## BiSbAs2 (R3m), -0.5% uniaxial strain along [1-100]
LDA results
lowest zone-centre optic mode frequency (negative when imaginary): 50.85 cm⁻¹

## MnCo2Pb3 (Cmmm)
HSE06 results
lowest zone-centre optic mode frequency (negative when imaginary): 50.33 cm⁻¹

## KCuF2 (I-42d)
PET-MAD-S 1.6+D3(BJ) (machine-learned potential) results
lowest zone-centre optic mode frequency (negative when imaginary): -168.4 cm⁻¹

## Li4RaSb2 (R-3m), ε_biax = +0.5% in the (0001) plane
HSEsol results
lowest zone-centre optic mode frequency (negative when imaginary): 60.99 cm⁻¹

## MoIr2 (Cmcm)
r²SCAN results
lowest zone-centre optic mode frequency (negative when imaginary): 98.91 cm⁻¹

## CdInGaSe2Te2 (C2), +2.4% axial strain along [001] at fixed cross-section
PBEsol results
lowest zone-centre optic mode frequency (negative when imaginary): 48.38 cm⁻¹

## MnP-type iridium monosilicide (Pnma)
PET-OMAD-S (machine-learned potential) results
lowest zone-centre optic mode frequency (negative when imaginary): 85.07 cm⁻¹

## AgCu2I4 (P-42m), ε_biax = +2.4% in the (001) plane
PBEsol results
lowest zone-centre optic mode frequency (negative when imaginary): 43.86 cm⁻¹

## CuAgCdGeS2Te2 (C2), lattice fixed to that of CuAgCdSiS2Te2
PBEsol results
lowest zone-centre optic mode frequency (negative when imaginary): 13.01 cm⁻¹

## ZrMoSe2Te2 (P3m1)
r²SCAN+rVV10 results
lowest zone-centre optic mode frequency (negative when imaginary): 27.29 cm⁻¹

## tetragonal perovskite potassium metaniobate, -4.5% axial strain along [001] at fixed cross-section
LDA results
lowest zone-centre optic mode frequency (negative when imaginary): -206.7 cm⁻¹

## VN2S6 (R3), ε_biax = +0.75% in the (0001) plane
rVV10 results
lowest zone-centre optic mode frequency (negative when imaginary): 107.7 cm⁻¹

## L10 AuCu (P4/mmm), +2% uniaxial strain along [110], other dimensions held
PET-OMat-S (machine-learned potential) results
lowest zone-centre optic mode frequency (negative when imaginary): 134.6 cm⁻¹

## MnFe2 (Cmcm), +2.4% biaxial strain in the (100) plane, other dimensions held
MEAM (force field) results
lowest zone-centre optic mode frequency (negative when imaginary): 79.03 cm⁻¹

## Cu3VS3Se (R3m)
PET-MAD-S 1.6 (machine-learned potential) results
lowest zone-centre optic mode frequency (negative when imaginary): 79.99 cm⁻¹
Tr(κL)/3 at 300 K: 7.863 W/(m K)
300 K lattice thermal conductivity (LTC) transverse to the c axis: 7.255 W/(m K)
κL,c(300 K): 9.080 W/(m K)
average lattice thermal conductivity of the isotopically pure crystal at 300 K: 7.983 W/(m K)

## GaAl4N2P3 (I-4m2)
r²SCAN results
lowest zone-centre optic mode frequency (negative when imaginary): 97.88 cm⁻¹

## IrAl5 (Pmmm), ε_biax = +0.8% in the (010) plane
PET-OMAD-S (machine-learned potential) results
lowest zone-centre optic mode frequency (negative when imaginary): 107.4 cm⁻¹

## BaCu2O2 (I41/amd)
r²SCAN results
lowest zone-centre optic mode frequency (negative when imaginary): 50.02 cm⁻¹
relative permittivity εr (electronic contribution, averaged over directions): 5.543
zero-frequency electronic refractive index (directional average): 2.354

## Cu2CdGeS2Se2 (Fmm2), ε_biax = -1.2% in the (001) plane
PET-OMAD-S (machine-learned potential) results
lowest zone-centre optic mode frequency (negative when imaginary): 49.88 cm⁻¹

## H5NCl2 (Imm2)
PBEsol+D3(BJ) results
lowest zone-centre optic mode frequency (negative when imaginary): 86.88 cm⁻¹

## GaCl (gallium(I) chloride) (Cmcm), +1.6% [001] uniaxial strain
r²SCAN+D3(BJ) results
remark: doubtful: it relaxed to a cell whose proportions differ from the given one's by over 8%
lowest zone-centre optic mode frequency (negative when imaginary): 61.31 cm⁻¹

## La2Cd4Zn2GaSn (C222)
r²SCAN results
lowest zone-centre optic mode frequency (negative when imaginary): -30.33 cm⁻¹

## NbMo3 (Immm)
PET-MAD-S 1.6 (machine-learned potential) results
lowest zone-centre optic mode frequency (negative when imaginary): 149.8 cm⁻¹

## ScNiCu (Cmcm)
PET-OMat-S (machine-learned potential) results
lowest zone-centre optic mode frequency (negative when imaginary): 105.0 cm⁻¹